First-principles data

Calculations on MnFePd$_4$Al$_8$ (P2/m) with r2SCAN meta-GGA yield a cell volume per atom of 15.0 A^3/atom.
With DFT-LDA, we obtain for the (11$\bar{2}$0) face of CuPt-ordered In$_{0.5}$Ga$_{0.5}$Sb (R3m) (8.9 Å thick) an ionization energy of 4.74 eV.
With TM, we obtain for the (001) face of Cd$_2$CuP$_2$O$_8$ (P$\bar{1}$) (19.5 Å thick) a CBM depth below vacuum of 5.11 eV.
Calculations on Cd substituting for Ca in CaGa2O4 (Fd-3m) (1 in 4) with RS-DDH yield a theoretical maximum bandgap in the neighbourhood of the Fermi energy of 5.096 eV and a theoretical highest occupied to lowest unoccupied eigenvalue gap of 5.096 eV.
With DFT-LDA, we obtain for Sr$_2$Al$_7$Si (P$\bar{4}$m2) an average DOS within approximately ±0.4 eV of the Fermi level of 0.321 states/eV per atom.
Calculations on the (100) face of YScGa (P4/nmm) (12.7 Å thick) with r2SCAN+D3(BJ)+SOC (remark: doubtful: it includes the strain energy of another functional's geometry) yield an E$_{surf}$ of 1.45 J/m^2.
With r2SCAN meta-GGA, we obtain for Ga7PAs5Sb (P1) an a of 4.035 Å, a length of lattice vector b of 6.977 Å and a unit cell dimension c of 12.09 Å.
With HSE06 hybrid DFT, we obtain for Ti$_6$W$_3$Co$_2$Ni (Cmmm) (remark: doubtful: a missing or small moment may come from starting with too little spin, or none) a formation energy referenced to the P4/mmm phases of Ti$_2$WCo and Ti$_2$WNi of 115.6 meV atom⁻¹.
With optPBE-vdW, we obtain for Sn$_4$As$_3$S (Cmmm) an average DOS within approximately ±0.4 eV of the Fermi level of 0.433 states/eV per atom.
With HSE06 hybrid DFT, we obtain for ScInAlN$_3$ (C2/c) (remark: doubtful: it includes the strain energy of another functional's geometry) a ΔE$_f$ of -0.92 eV/atom.
With r2SCAN meta-GGA, we obtain for the (100) face of Sc$_2$MoGa$_5$ (I4mm) (12.3 Å thick) a work function of 4.44 eV.
Calculations on the (101) surface of ScCuOS (P4/nmm) (16.5 Å film) with HSE06 hybrid DFT yield an ionization energy of 5.04 eV.
Calculations on the (100) surface of Ba4PI5 (C2/m) (10.1 Å film) with optB88-vdW yield an ionization energy of 4.77 eV.
With r2SCAN meta-GGA, we obtain for a neutral tellurium monovacancy (VTe) (site 2 of 6) in ordered Cd$_{0.5}$Hg$_{0.5}$Te (P3m1) (cell size N$_{atoms}$ = 36) an average outward relaxation of the first-neighbor shell around the defect of -0.508 Å and a maximum change in position of a host atom of 1.044 Å.
With HSE12, we obtain for the (100) face of Y$_5$SiSe$_5$ (C2/m) (6.1 Å thick) a work function of 3.46 eV.
Calculations on germanium substituting for aluminum (GeAl) in CaAl$_2$B$_2$O$_7$ (R32) (on 1 of 8 sublattice sites) with r2SCAN+rVV10 (remark: doubtful: it includes the strain energy of another functional's geometry) yield an energy of substitution of 6.50 eV.
Calculations on tungsten substituting for cobalt (WCo) in Mn$_2$CoAl (F$\bar{4}$3m) (12.5% W doping) with r2SCAN+rVV10 (remark: doubtful) yield a net μ$_{spin}$ per cell of 61 μB and a maximum site-projected spin moment of 3.649 μB.
Calculations on the (11$\bar{2}$0) face of InSnBi (P3m1) (8.5 Å thick) with HSE06 hybrid DFT yield a work function of 4.12 eV.
With r2SCAN-L, we obtain for the neutral Li interstitial (Li_{i}) in RuScSr2O6 (R-3) (30-atom cell, from the pure elements) (remark: not the ground state; doubtful: it includes the strain energy of another functional's geometry) a formation enthalpy of -0.30 eV.
With MACE-MPA-0+D3(BJ) (machine-learned potential), we obtain for BaSrBi4O8 (Cm) a ΔE$_f$ of -1.91 eV/atom.
With rVV10, we obtain for MnCoTe$_2$ (P$\bar{4}$m2) (remark: doubtful) a cell volume per atom of 23.6 A^3/atom.
With rVV10, we obtain for bromine substituting for selenium (BrSe) in Mo$_2$S$_2$SeTe (P$\bar{6}$m2) (on 1 of 6 sublattice sites) (remark: doubtful) an energy of substitution of 0.87 eV.
Calculations on calcium substituting for lanthanum (CaLa) in LiLa$_2$FeO$_6$ (R$\bar{3}$) (on 1 of 8 sublattice sites) with PBEsol+DMFT (remark: not the ground state) yield a largest paramagnetic-state d-shell local moment at long times of 2.772 μB and a largest instantaneous d-electron local moment of 3.057 μB.
With HSEsol, we obtain for the (100) face of Cs$_3$H$_2$F (I4/mmm) (4.3 Å thick) a CBM depth below vacuum of 0.50 eV.